bare MgO(100) slab, etch step CCl4(g) → CCl3 (on 2 Mg) + Cl (on 2 Mg), where the CCl3 is held only through its Cl, with no bond from its C to the surface (CCl4 breaking its C-Cl bond), 1.41 nm² slab model by r2SCAN+rVV10 (remark: the saddle may be that of another motion) → Cl-C distance at the transition state (a bond that the reaction breaks) 3.69 Å, lower bound on the transition state's imaginary frequency 236 cm-1